Calculated properties

At the r²SCAN level, CaMg₂F₆ [C2/m] shows a formation energy from the elements of -3.9 eV atom⁻¹.
At the r²SCAN level, LuNiAl₂ [Cmcm] shows a formation energy from the elements of -0.7 eV atom⁻¹.
At the r²SCAN level, LiScVO₄ [Imma] shows a formation energy from the elements of -3.0 eV atom⁻¹.
At the r²SCAN level, Sc3SiN [Cmcm] shows a formation energy from the elements of -1.2 eV atom⁻¹.
At the r²SCAN level, LaRuGe [P4/nmm] shows a formation energy from the elements of -0.7 eV atom⁻¹.
According to r²SCAN, InGa7N8 [Cm] has a formation energy from the elements of -0.5 eV atom⁻¹.
According to r2SCAN+U, Ra₂Mn(OH)₆ [P2₁/c] has a formation energy from the elements of -1.8 eV atom⁻¹.
According to HSE06, dibismuth tetroxide (BiO₂) [C2/c] has a formation energy from the elements of -0.9 eV atom⁻¹.